First-principles data

Calculations on rhombohedral Sr$_2$SI$_2$ (R$\bar{3}$m, #166) with r²SCAN+rVV10 yield an energy offset between the first and second valence bands of 0.00 eV.
With r²SCAN+rVV10, we obtain for monoclinic Li$_3$NdPm$_2$Te$_6$ (C2/m, #12) an energy offset between the first and second valence bands of 0.07 eV.
Calculations on monoclinic Na$_3$Mg$_2$PaTe$_6$ (C2/m, #12) with r²SCAN+rVV10 yield an energy offset between the first and second valence bands of 0.08 eV.
Calculations on triclinic C$_7$H$_{13}$N$_3$O$_3$ (P$\bar{1}$, #2) with r²SCAN+rVV10 yield an energy offset between the first and second valence bands of 0.00 eV.